{"compound": "NaGaI₄ (sodium gallium iodide)", "system": "atomically thin sheet, on the lattice of NaAlI4", "method": "GGA-PBE", "CBM depth below vacuum [eV]": 5.1}